At the GGA-PBEsol level, wurtzite GaN with Mg on 16.7% of the cation sites and Zr on 16.7% of the cation sites ((0001) film at -2% biaxial strain, one quasi-random Ga32Mg8Zr8N48 cell, uniform polarization reversal through the layered hexagonal structure) (remark: the same calculation in r2SCAN+rVV10 missed its lab check; real films switch at far lower fields) shows a theoretical intrinsic coercivity from the steepest slope of the polarization-reversal path, forward of 33.0 MV/cm and an intrinsic Ec from the steepest slope of the path (backward) of 33.0 MV/cm.

According to r²SCAN+rVV10, the etch step (*O)3SiF + H2O(g) → (*O)2SiF(OH) + *OH (H2O breaking the Si-O back bond) on α-quartz SiO2(10-10) with a vicinal silanol density of 7.6 nm⁻² (supercell cross-section 1.31 nm²) has a pre-reaction highest occupied energy level of the slab with respect to vacuum of -8.35 eV, an E_LUMO (slab, before reaction, vs. vacuum) of -2.05 eV and a change in the slab's outward dipole per simulation cell on going from the unreacted surface to the saddle point of 0.03 e Å.

According to RPBE//rev-vdW-DF2, CH3OH* → CH2OH* + H* on Ir(111) at a MeCp precoverage of 1.9 nm⁻² (cell cross-section 1.61 nm^2) has an energy barrier for the surface reaction from the adsorbed initial state of 1.14 eV and a reverse activation energy relative to the separately adsorbed products of 0.78 eV.

According to RPBE//r²SCAN+rVV10, the etch step H(g) → H (on the site's own Si), with the surface's Si-Si (the named bond) parted (the first reaction of H• near the Si-Si back bond of (*Si)2SiCl2; once the site has reacted with 1 Cl2) on Si(111) capped by a monolayer of Cl, one on each topmost Si (1.15 nm^2 surface supercell) (remark: not checked against measurements; an adsorbed atom starts beneath the surface; includes the strain of a crowded layer) has a reaction energy ΔEr from the isolated reactants to the product of -2.30 eV.

At the r²SCAN level, Se_O in α-NbO2 [I41/a] (16f Wyckoff site, 3 Nb neighbours, mean distance 2.04 Å) (remark: this charge state isn't settled) shows a Bader charge of the Se atom in charge state +2 of -0.76 e.

According to r²SCAN, interstitial Na diffusion in hexagonal B2Nb [P6/mmm] has a magnetic moment of the sodium atom in the minimum-energy configuration of 0 Bohr magnetons, a relaxation volume in the lowest-energy state of 22.5 Å^3, a d_min(Na-B) in the lowest-energy configuration of 2.08 Å and a d_min(Na-Nb) in the lowest-energy configuration of 2.59 Å.

At the HSE level, V_Si-mediated Te_Si diffusion in 3C-CSi (path: the lowest for long-range travel, charge 0) (remark: depends on the cell's size; not checked against measurements) shows a lowest principal value of the elastic dipole difference, saddle point minus orientation-averaged ground state (positive = expansive) of 4.3 eV, a middle eigenvalue of ΔP = P_saddle − ⟨P_ground state⟩, with ⟨ ⟩ the average over orientations (positive for lattice expansion) of 19.0 eV and a largest principal value of the saddle-point elastic dipole tensor relative to the orientationally averaged ground-state dipole tensor (positive for lattice expansion) of 30.4 eV.

At the r²SCAN+rVV10 level, the reaction PH3(g) → PH2* + H* (dissociative adsorption; PH2 goes to the Ga atom and H to the Bi atom) at two bonded surface atoms (bare Ga and bare Bi) on bare GaAs(110) surface (periodic surface cell, 1.35 nm²) shows a ZPE shift of the forward reaction barrier, from the adsorbed state of -0.14 eV, a ZPE contribution to the saddle-point energy relative to the separated reactants of -0.06 eV, a ΔE_ZPE of adsorption, prior to reaction of 0.08 eV and a zero-point energy correction to the reaction energy from the separated reactants to the product of 0.00 eV.

At the LAK on r²SCAN geometries level, a Ga atom (bonded to 4 O; 2.67 Å from the defect) at an O vacancy with one H 3.5 Å away (charge -1; as H on metal; the missing O was bonded to 2 In and 1 Zn; the metals nearest to the vacant site are In at 1.6 Å, Zn at 1.7 Å, Zn at 1.8 Å, In at 3.6 Å and Zn at 4.0 Å) in amorphous In-Ga-Zn oxide (In:Ga:Zn = 2:1:2) (remark: such values missed their lab check; a learned potential made the glass; metals trap two of the electrons, and in HSE06 such forms are almost never as stable as charge +1) shows a gallium-71 quadrupolar coupling C_Q of 15.0 MHz.

At the r²SCAN level, an N vacancy near the interface of Si3N4 on the polar faces of Al0.25Ga0.75N (5.0 Å into the amorphous Si3N4 from interface 1, the metal face, (0001), of Al0.25Ga0.75N against Si3N4, at a site bonded to 3 Si) (remark: one site in one model; includes a wider rearrangement of the stack; the carrier is trapped on other atoms nearby; its rebonding leaves an atom further out short of a bond; the same calculation in HSE06 missed its lab check) shows an effective electron correlation energy, U_eff, of the defect in charge state +2 of -0.35 eV.

At the DD-RSH-CAM level, interstitial Ru in ZrSiO4 [I41/amd] (remark: a lower state may be missing; less sure for a partly filled d or f shell; an unsure finite-size correction; the carriers may be the host's own; a charge may not be stable; this method missed its lab check) shows a transition level (5+/4+) above Ev of 1.02 eV and a transition level (5+/4+) below Ec of 6.98 eV.

At the r²SCAN with HSE06 band edges level, Pb_Ta in ferroelectric LiO3Ta [R3c] (remark: spin-orbit coupling matters here, and is left out; a charge may not be stable; the host's gap is unsure; this method missed its lab check) shows a transition level (−/3−) above Ev of 3.78 eV and a transition level (−/3−) below Ec of 1.66 eV.

At the DD-r²SCAN level, a nearest-neighbor V_O–La_Hf pair in hafnon (HfO4Si) (ground-state configuration in each charge state) (remark: not checked against measurements) shows a P_min (q = -1, EF at VBM), lowest principal value of the elastic dipole tensor Pij (P > 0 for expansion) of 14.1 eV, a middle eigenvalue of the elastic dipole tensor, charge state -1, EF at the valence band maximum (positive for lattice expansion) of 21.9 eV and a largest elastic dipole eigenvalue at charge -1, Fermi energy at the valence-band maximum (positive if the lattice expands) of 22.5 eV.

According to r²SCAN molecular dynamics, the recoil ejection of HfF from the surface of hydroxylated monoclinic HfO2(-111), with 2.3 terminal OH and 2.3 bridging OH per nm², then modified (OH replaced by F: 3.1 per nm²) (kick along the outward normal to the group HfF as a whole, which has 5 Hf-O and 1 Hf-F bonds to the surface and whose Hf lies 1.85 Å below the highest atom, 1.31 nm² cell at 0 K) (remark: not checked against measurements; may be off, as the trajectory didn't conserve energy well; the threshold for a recoil of one of its atoms alone could be quite different) has a threshold recoil energy at which the Hf leaves as HfF2O of 22.0 eV.

According to r²SCAN on r²SCAN+rVV10 geometries, an F atom (in F5W; bonded to W; F-W 1.88 Å) of the adsorbed product of the step S-H* + WF6 → S-WF5* + HF on zinc-blende ZnS(110) at one H2S per top Zn, of which 1/3 have split into SH and H (surface coverage 0.82 nm⁻²) (remark: the surface is metastable, as it has a lower form; the product may have lower forms) has a net Bader charge of the fluorine atom in the ground state of -0.60 e.

At the HSE level, interstitial O near the interface of SiO2 on the polar faces of 4H-SiC (model 3) (0.7 Å into the amorphous SiO2 from interface 1, the Si face, (0001), of 4H-SiC against SiO2, bonded to 1 C + 1 Si at charge +2, bonded to 2 Si at charge -2) (remark: one site in one model; one charge is only metastable; a charge may be bound only by the small cell; this method missed its lab check) shows an Et − Ev (0/-1), 4H-SiC of 3.59 eV, an ε(0/-1) relative to the conduction band minimum of 4H-SiC, measured downward of -0.45 eV, a thermodynamic charge-state transition energy (0/-1) measured from the valence band top of amorphous SiO2 of 6.13 eV, a thermodynamic transition level (0/-1), energy below the conduction band minimum of amorphous SiO2 of 1.34 eV, an Et − Ev (-1/-2), 4H-SiC of 3.73 eV and an ε(-1/-2) relative to the conduction band minimum of 4H-SiC, measured downward of -0.59 eV.